Calculated properties

r²SCAN gives ZrNi6Al6 in #71 a shortest Ni–Ni distance of 2.43 Å, a minimum nickel–aluminum bond distance d_min of 2.44 Å and a minimum zirconium–aluminum bond distance d_min of 2.76 Å.
r²SCAN gives VRh6Zn in #123 a shortest Rh–Rh distance of 2.64 Å, a minimum vanadium–rhodium bond distance d_min of 2.64 Å and a minimum rhodium–zinc bond distance d_min of 2.67 Å.
r²SCAN predicts that V2CoPt9 in #123 has a minimum vanadium–platinum bond distance d_min of 2.69 Å, a minimum cobalt–platinum bond distance d_min of 2.74 Å and a shortest Pt–Pt distance of 2.74 Å.
r²SCAN predicts that MnPtSi in #187 has a minimum platinum–silicon bond distance d_min of 2.39 Å and a minimum manganese–platinum bond distance d_min of 2.81 Å.
r²SCAN gives BaAu6Al4 in #1 a minimum gold–aluminum bond distance d_min of 2.48 Å and a minimum barium–gold bond distance d_min of 3.41 Å.
r²SCAN gives CuTi4N3 in #194 a minimum titanium–nitrogen bond distance d_min of 2.06 Å and a minimum copper–titanium bond distance d_min of 2.71 Å.
r²SCAN predicts that Sc4Rh3Au in #47 has a minimum scandium–rhodium bond distance d_min of 2.74 Å and a minimum scandium–gold bond distance d_min of 2.83 Å.
r²SCAN predicts that VNi in Pmma has a shortest Ni–Ni distance of 2.50 Å and a shortest V–V distance of 2.50 Å.
r2SCAN+U gives PaNbMoO6 in #163 a minimum niobium–oxygen bond distance d_min of 2.04 Å, a minimum molybdenum–oxygen bond distance d_min of 2.17 Å and a minimum protactinium–oxygen bond distance d_min of 2.21 Å.
r²SCAN predicts that YScGeO5 in #15 has a minimum germanium–oxygen bond distance d_min of 1.75 Å, a minimum scandium–oxygen bond distance d_min of 1.99 Å and a minimum yttrium–oxygen bond distance d_min of 2.11 Å.
r²SCAN gives Sr2ZnIn2 in #12 a minimum zinc–indium bond distance d_min of 2.77 Å and a minimum strontium–indium bond distance d_min of 3.40 Å.
r²SCAN predicts that La5IrAg2 in #55 has a minimum lanthanum–iridium bond distance d_min of 2.71 Å and a minimum lanthanum–silver bond distance d_min of 3.20 Å.